Simulation summary

Within harmonic transition-state theory on rev-vdW-DF2, decomposition of adsorbed SiBr2(CH3)2 to adsorbed SiBr2CH3 and adsorbed CH3 on the W(110) surface (remark: this method missed its lab check on barriers; the path may rise further; only an estimate, as no saddle converged; further bonds break past the saddle) is found to have a lg(k_fwd/s⁻¹) at 200 °C of 7.7, a lg(k_fwd/s⁻¹) at 300 °C of 8.5, a lg(k_fwd/s⁻¹) at 400 °C of 9.0, a 300 °C reverse rate constant per site at unit coverages, log10(k/s⁻¹) of -5.7 and a log10 of the reaction probability per incident gas molecule at 300 °C of -0.8.